Simulation summary

ordered Li2S0.5Se0.5 in #123 was studied in LDA, where its bulk modulus equals 42 GPa.
TiAuZnAl in F-43m was studied in PBEsol, where its bulk modulus equals 134 GPa.
Within PBEsol, TiCoCuSn in F-43m is found to have a bulk modulus of 167 GPa.
NbMo3S4Se2Te2 in P3m1 was studied in r2SCAN+D3(BJ), where its bulk modulus equals 52 GPa.
Ag2SrSiSTe3 in #8 was studied in PBEsol, where its bulk modulus equals 31 GPa.
Al3ZnY2 in #194 was studied in PBEsol, where its bulk modulus equals 80 GPa.
Pb5SnTe6 in #162 was studied in PBEsol, where its bulk modulus equals 43 GPa.
NaGeSb in P3m1 was studied in PBEsol, where its bulk modulus equals 30 GPa.
CaMnBr5Cl in P1 was studied in rVV10, where its bulk modulus equals 15 GPa.
InRhZr4 in #123 was studied in PBEsol, where its bulk modulus equals 121 GPa.
ordered In0.2Al0.8Sb in #82 was studied in PET-OMAD-S (machine-learned potential), where its bulk modulus equals 49 GPa.
Within PBEsol, CoFeO3 in R3c is found to have a bulk modulus of 123 GPa.